First-principles data

According to r²SCAN, N7Ti8(100) surface (Fm-3m, No. 225) has a DFT-r2SCAN CO adsorption energy of -3.476 eV. According to r²SCAN, L10 MnPt(101) surface has a DFT-r2SCAN CO adsorption energy of -1.50 eV, an E_ads(C) from r2SCAN of 3.52 eV and a r²SCAN adsorption energy difference ΔE_C − ΔE_CO of 5.03 eV. At the r²SCAN level, Heusler AlCu2Hf(110) surface (slab: large) shows a DFT-r2SCAN CO adsorption energy of -2.539 eV. According to r²SCAN, the (110) surface of Fe13Pt3 (Pm-3m) (slab: large) has a DFT-r2SCAN CO adsorption energy of -1.848 eV. At the r²SCAN level, GePd2Zr (P63/mmc, No. 194) (slab: large) (remark: −1.57 eV and −2.46 eV on other faces) shows a DFT-r2SCAN CO adsorption energy of -2.33 eV. At the r²SCAN level, fct CoPt(101) surface shows a DFT-r2SCAN CO adsorption energy of -1.67 eV. According to r²SCAN, ordered Hf0.5Ti0.5N(31-1) surface (C2/m, No. 12) (slab: large) has a DFT-r2SCAN CO adsorption energy of -0.926 eV. According to r²SCAN, ordered Ta0.75Nb0.25C(201) surface (Cmmm, No. 65) has a DFT-r2SCAN CO adsorption energy of -0.884 eV. According to r²SCAN, B2 BeTi(110) surface (slab: large) has a DFT-r2SCAN CO adsorption energy of -3.18 eV. At the r²SCAN level, GeLaPt(112) surface (I41md, No. 109) shows a DFT-r2SCAN CO adsorption energy of -1.387 eV. At the r²SCAN level, the (110) surface of Mg3Ir5Si2 (P4/mbm) shows a DFT-r2SCAN CO adsorption energy of -2.158 eV. According to r²SCAN, CsCl-type GaIr(110) surface has a DFT-r2SCAN CO adsorption energy of -1.96 eV.